First-principles data

We ran EAM (force field) on FePdNi2 in Pmm2, No. 25 ([010]–[100] shear strain: +2.25%) and found that its strain-induced change in total energy is 1.630 meV/atom and its shearing stress (τ) is 1.899 GPa.

We ran MACE-MPA-0 (machine-learned potential) on Nd2CuO4 (neodymium copper oxide) in I4/mmm, No. 139 (+1.5% axial strain along [001] at fixed cross-section) and found that its strain-induced change in total energy is 2.022 meV/atom and its σ (uniaxial, tension positive) is 3.044 GPa.

When Ga2Al3PSb4 in R3m, No. 160 (+2% biaxial strain parallel to (0001), zero out-of-plane strain) is calculated with PET-OMat-S (machine-learned potential), the strain-induced change in total energy is 8.321 meV/atom and the average in-plane stress (tensile positive) is 2.281 GPa.

When ScLuO3 in P3m1, No. 156 ((0001) in-plane biaxial strain of +1.6%) is calculated with SevenNet-l3i5+D3(BJ) (machine-learned potential), the strain-induced change in total energy is 5.415 meV/atom and the average in-plane stress (tensile positive) is 4.546 GPa.

When SnGe2Si3N8 in C2 (+2% biaxial strain in the (001) plane) is calculated with SevenNet-l3i5 (machine-learned potential), the strain-induced change in total energy is 10.89 meV/atom and the average in-plane stress (tensile positive) is 7.536 GPa.

We ran MACE-MPA-0 (machine-learned potential) on Al2PAs in R-3m, No. 166 (+2% biaxial strain parallel to (0001), zero out-of-plane strain) and found that its strain-induced change in total energy is 8.833 meV/atom and its average in-plane stress (tensile positive) is 3.927 GPa.

We ran r2SCAN on Pt4Pd3NiSi8 in Pm, No. 6 ((001) in-plane biaxial strain of +1%) (remark: doubtful) and found that its strain-induced change in total energy is 2.694 meV/atom.

We ran r2SCAN+rVV10 on SiC (carborundum) in P-6m2, No. 187 ((0001) in-plane biaxial strain of +2.4%) and found that its strain-induced change in total energy is 33.79 meV/atom and its average in-plane stress (tensile positive) is 15.30 GPa.

When SrPbCl4 in R-3m (+4.5% uniaxial strain along [11-20], other dimensions held) is calculated with LDA, the strain-induced change in total energy is 10.44 meV/atom and the σ (uniaxial, tension positive) is 2.701 GPa.

We ran SevenNet-l3i5 (machine-learned potential) on ThPd2Si2 in I4/mmm, No. 139 (+2.4% biaxial strain parallel to (001), zero out-of-plane strain) and found that its strain-induced change in total energy is 18.82 meV/atom and its average in-plane stress (tensile positive) is 6.543 GPa.

When IrCo2 in P-3m1 (+1.6% biaxial strain in the (0001) plane) is calculated with SevenNet-l3i5 (machine-learned potential), the strain-induced change in total energy is 11.09 meV/atom and the average in-plane stress (tensile positive) is 8.255 GPa.

We ran GFN1-xTB (tight binding) on AlGa3N4 in P3m1 (-0.75% uniaxial strain along [11-20]) and found that its strain-induced change in total energy is 0.325 meV/atom and its σ (uniaxial, tension positive) is -1.088 GPa.

When CuAl2-type Zr2Ni ((001) in-plane biaxial strain of +2%) is calculated with PET-OMAD-S (machine-learned potential), the strain-induced change in total energy is 7.644 meV/atom and the average in-plane stress (tensile positive) is 3.357 GPa.

We ran CHGNet 0.3.0+D3(BJ) (machine-learned potential) on AlN (aluminium nitride) in F-43m, No. 216 (uniaxial strain ε = +2% along [001]) and found that its strain-induced change in total energy is 1.423 meV/atom and its σ (uniaxial, tension positive) is 1.960 GPa.

We ran EAM (force field) on Ta2MoCo9 in R3m, No. 160 ((0001) in-plane biaxial strain of +0.8%) and found that its strain-induced change in total energy is 1.725 meV/atom and its average in-plane stress (tensile positive) is 2.778 GPa.

When NaSr2LaTi4O12 in P-42m, No. 111 ((001) in-plane biaxial strain of +1.6%) is calculated with revPBE+U, the strain-induced change in total energy is 5.303 meV/atom and the average in-plane stress (tensile positive) is 4.224 GPa.